Computed values

Formula, Space group, Case, Functional, Result, lab value
AlBP2, P-3m1, at 4 GPa, DFT (r2SCAN), electronic DOS in a window of about ±0.2 eV centered on the Fermi energy 0.273 states/eV per atom, -
Cs4CdAsP, R3m, -, r2SCAN+D3(BJ), m_h* (harmonic average over directions) 1.292 m0, -
LaPb3, Pm-3m, constrained to the LaSn3 lattice, DFT (PBEsol), isotropic shear modulus μ (Hill approximation) 35.83 GPa; aggregate Young's modulus Y (VRH) 94.15 GPa; single-crystal elastic constant C11 114.6 GPa; single-crystal elastic constant C12 69.25 GPa; single-crystal elastic constant C44 48.69 GPa; Poisson's ratio (Voigt–Reuss–Hill average) 0.314, -
LiOH, P4/nmm, under biaxial strain of +2% in the (001) plane, PBE+D3(BJ), lowest Γ-point phonon frequency excluding acoustic modes (imaginary reported as negative) 289.0 cm^-1; average ε_∞ 2.373; isotropically averaged refractive index n(λ → ∞) 1.541; birefringence (n_e − n_o) -0.040, unstrained LiOH (P4/nmm): refractive index = 1.464